compound & space group & case & method & remark & ΔE relative to the R3m ordered structure (25% unlike pairs) [meV/atom] \\
\hline
Ga2PAs & R3m & R3m ordering, 12% unlike pairs & HSE06 & doubtful: it includes the strain energy of another functional's geometry & 0.048 \\